Task: estimate the HSE06 result for La_Y (site 1 of 2) in MoY3C3 in Cmcm (8.33% La doping).
Answer: D(E) averaged from about 0.4 eV below to about 0.4 eV above E_F 0.320 states/eV per atom

Q: What does vdW-DF3-opt2 give for neutral Va_Sr in RhPdSrGe2 in P4/nmm (30-atom supercell)?
A: The D(E) averaged from about 0.4 eV below to about 0.4 eV above E_F is 0.467 states/eV per atom.

Q: What does PBEsol give for neutral Va_Fe (next to 4 Fe and 8 Pd) in Pd5Fe3 in Cmmm (32-atom supercell)?
A: The D(E) averaged from about 0.4 eV below to about 0.4 eV above E_F is 0.865 states/eV per atom, the spin polarization around the Fermi energy is -56.84 %, the total magnetization of the cell is 40.75 μ_B and the highest spin moment of any atom is 3.216 μ_B.

Q: What does LDA give for Ga_Si (site 3 of 5) in Ni3CoVSi7 in Amm2 (1 of 14 replaced)?
A: The D(E) averaged from about 0.4 eV below to about 0.4 eV above E_F is 0.329 states/eV per atom.

Q: What does PBEsol give for Rh6ZrSc in P4/mmm?
A: The D(E) averaged from about 0.4 eV below to about 0.4 eV above E_F is 0.929 states/eV per atom.

Task: estimate the PBEsol result for Nb3ZrC3 in R3m.
Answer: D(E) averaged from about 0.4 eV below to about 0.4 eV above E_F 0.540 states/eV per atom

Task: estimate the AM05 result for C_B in CoLaBN in P4/nmm (1 of 8 replaced).
Answer: D(E) averaged from about 0.4 eV below to about 0.4 eV above E_F 0.256 states/eV per atom

Task: estimate the PBEsol result for Co4Pt3Mn2 in C2/m.
Answer: D(E) averaged from about 0.4 eV below to about 0.4 eV above E_F 1.366 states/eV per atom, spin polarization around the Fermi energy -11.89 %, ω_max(Γ) of the simulation cell 268.8 1/cm and highest spin moment of any atom 3.002 μ_B

Task: estimate the mBEEF result for Ru_Nb in A15 triniobium aluminide in Pm-3n (1 of 24 replaced).
Answer: D(E) averaged from about 0.4 eV below to about 0.4 eV above E_F 1.120 states/eV per atom

Task: estimate the optB88-vdW result for Pb_Ta in Ru5Nb3Ta2 in P2/m (1 of 6 replaced).
Answer: D(E) averaged from about 0.4 eV below to about 0.4 eV above E_F 0.627 states/eV per atom

Task: estimate the HISS result for Zn_Cu in AlCuPt2 in Pmmm (1 of 8 replaced).
Answer: D(E) averaged from about 0.4 eV below to about 0.4 eV above E_F 0.170 states/eV per atom

Task: estimate the HISS result for Sn_As in Sr5Si2As in Fmmm (1 of 4 replaced).
Answer: D(E) averaged from about 0.4 eV below to about 0.4 eV above E_F 0.235 states/eV per atom

Q: What does r2SCAN give for Co5Fe3 in R-3m?
A: The D(E) averaged from about 0.4 eV below to about 0.4 eV above E_F is 0.664 states/eV per atom, the spin polarization around the Fermi energy is -59.52 % and the highest spin moment of any atom is 3.061 μ_B.

Task: estimate the LDA (VWN) result for Hf3Si2 in P4/mbm.
Answer: D(E) averaged from about 0.4 eV below to about 0.4 eV above E_F 0.673 states/eV per atom

Q: What does HSE06 give for neutral H_i in Zr7C2N5 in C2/m (42-atom supercell)?
A: The D(E) averaged from about 0.4 eV below to about 0.4 eV above E_F is 0.241 states/eV per atom.

Q: What does HSE06 give for a neutral B interstitial in FeAl2B2 in P4/mbm (40-atom cell)?
A: The D(E) averaged from about 0.4 eV below to about 0.4 eV above E_F is 0.133 states/eV per atom, the spin polarization around the Fermi energy is -5.11 %, the total magnetization of the cell is 6.953 μ_B and the highest spin moment of any atom is 1.501 μ_B.